W₂N (ditungsten nitride) (space group P6₃/mmc), Cu as a dilute alloying solute by r2SCAN meta-GGA -> solution energy of Cu 0.87 eV, solution energy of Cu at the solubility limit 0.87 eV, ΔV per Cu atom -2.4 Å^3, solution enthalpy difference (at saturation minus from the element) 0.00 eV
PbZrO₃ (lead zirconate) (space group Amm2) by r2SCAN meta-GGA -> crystal density 7.84 g cm⁻³, decomposition energy ΔEd (compound minus competing phases) 41 meV per atom, E_coh per atom 6.11 eV atom⁻¹ [lab value: PbZrO3 (Pbam): density 8.3 g/cm³]
RhCuAl₂ (space group Cmme) by r2SCAN meta-GGA -> crystal density 6.95 g cm⁻³, decomposition energy ΔEd (compound minus competing phases) -39 meV per atom, E_coh per atom 4.88 eV atom⁻¹, density of states at the Fermi energy 0.08 per eV per atom
Zr4RuTe4 (space group I4/m), no spin by r2SCAN meta-GGA -> formation energy -0.85 eV atom⁻¹
Na₃La₂(BO₃)₃ (space group Amm2) by r2SCAN meta-GGA -> Eb (hydrogenic donor) 103.94 meV, orbit radius of a donor electron in the hydrogenic model 6.3 Å, static relative permittivity εr screening a point charge 11.9
Hf₁₅WO₃₂ (space group Cm) by r2SCAN meta-GGA -> mean atomic volume 9.9 Å3/atom
enargite-type Cu₃SbS₄ by r2SCAN+rVV10 -> crystal density 4.79 g cm⁻³, decomposition energy ΔEd (compound minus competing phases) 24 meV per atom, E_coh per atom 3.74 eV atom⁻¹, density of states at the Fermi energy 0.03 per eV per atom [lab value: Cu3SbS4 (famatinite, I-42m): density 4.57 g/cm³]
SrCaHf₂O₆ (space group Imm2) by HSE06 hybrid DFT -> calculated band gap Eg 5.76 eV
Y₂AgHg (110) surface (space group Fm3̄m) by r2SCAN meta-GGA -> surface formation energy 1.04 J m⁻²
Ag2HgGeS4 (space group Pc) by HSE06 hybrid DFT -> calculated minimum direct band gap 1.58 eV, calculated Eg^SOC 1.57 eV, crystal density 5.47 g cm⁻³, decomposition energy ΔEd (compound minus competing phases) -15 meV per atom [lab value: Ag2HgGeS4 (orthorhombic): density 5.629 g/cm³ (calculated from X-ray cell)]
Mn₂GaAl (space group Pmmm) by r2SCAN meta-GGA -> formation energy -0.28 eV atom⁻¹
ThFe₄Al₈ (space group I4/mmm) by r2SCAN meta-GGA -> shear modulus 86 GPa, Young modulus 208 GPa
K₂ThO₃ (space group C2/c) by r2SCAN meta-GGA -> mean atomic volume 18.6 Å3/atom
RbNa₅As₂ (space group Immm) by r2SCAN+rVV10 -> crystal density 2.31 g cm⁻³, decomposition energy ΔEd (compound minus competing phases) 47 meV per atom, E_coh per atom 2.06 eV atom⁻¹
Sc2InS (space group P63/mmc) by r2SCAN meta-GGA -> shear modulus 50 GPa, Young modulus 125 GPa
Zn₂GeSiN₄ (space group P2₁) by r2SCAN+rVV10 -> magnetization M 0.00 μ_B/atom
SrCd₁₁Zn₄S₁₆ (space group I4̄2m) by r2SCANh -> formation energy -0.94 eV atom⁻¹
HfTeSe (space group P3m1) by r2SCAN+rVV10 -> mean atomic volume 28.1 Å3/atom
defect chalcopyrite zinc gallium selenide, magnesium substituting for gallium by r2SCAN+rVV10, against HSE06's band edges -> depth ΔE of the deepest defect level from the closer of Ec and Ev 0.51 eV, acceptor level above the VBM 0.51 eV, classical capture barrier 1.41 eV, peak position of the acceptor luminescence band 1.60 eV
alpha-Fe2O3 (space group R-3c) by HSE06 hybrid DFT -> magnetization M 0.00 μ_B/atom [lab value: saturation moment per atom 0.002 μB (α (hematite), in a saturating field, along perpendicular to [111], weak ferromagnetic moment of canted antiferromagnet)]
SrZrSe₃ (strontium zirconium selenide) (space group Pnma) by r2SCAN meta-GGA (remark: no self-trapped carrier was found) -> self-trapping energy of the electron polaron 0.00 eV, self-trapping energy of a metal- or metalloid-centered electron polaron 0.00 eV
Ti7Sn3O20 (space group Cmmm), In on Sn's site by the study of a defect (r2SCAN, against HSE06's band edges) -> ΔHf of the defect at EF = E_VBM + Eg/2 in its most favorable growth limit 0.42 eV
CsCrF₄ (space group P6̄2m) by r2SCAN+U -> magnetization M 0.00 μ_B/atom
Mg₂₃Zn₈GeS₃₂ (space group P4̄2m) by r2SCANh -> calculated band gap Eg 2.49 eV
CoAl₇W₈O₃₂ (space group Cm) by r2SCAN+U -> crystal density 7.79 g cm⁻³, decomposition energy ΔEd (compound minus competing phases) 30 meV per atom
FeIn(BO3)2 (space group R-3), gap: HSE06, wavelength: 589, thickness: 500 by an independent-particle absorption spectrum (r2SCAN+U, shifted to HSE06's gap) -> calculated offset of the absorption edge above Eg 0.08 eV, optical constant n at 589 nm 1.95, 589 nm birefringence 0.096
Mg₂Ni₃P (space group R3̄m) by r2SCAN meta-GGA -> crystal density 5.61 g cm⁻³, decomposition energy ΔEd (compound minus competing phases) -42 meV per atom, E_coh per atom 3.94 eV atom⁻¹, density of states at the Fermi energy 0.53 per eV per atom
CaCd₃S₄ (space group P4̄3m) by r2SCAN+rVV10 -> shear modulus 11 GPa, Young modulus 31 GPa
Ti₄CO₅ (100) surface (space group C2), slab: large by the study of adsorption in BEEF-vdW (on RPBE's structures) -> σ_BEEF-vdW(ΔE_ads(H)) 0.09 eV
GaSi (space group F4̄3m) by r2SCAN meta-GGA -> formation energy 0.32 eV atom⁻¹
NaHf₄N₅ (space group Immm) by r2SCAN meta-GGA -> crystal density 11.48 g cm⁻³, decomposition energy ΔEd (compound minus competing phases) 30 meV per atom, E_coh per atom 6.83 eV atom⁻¹, density of states at the Fermi energy 0.17 per eV per atom
WAl35As18P18 (space group Pm) by r2SCANh (remark: the magnetic order is undecided) -> magnetization M 0.01 μ_B/atom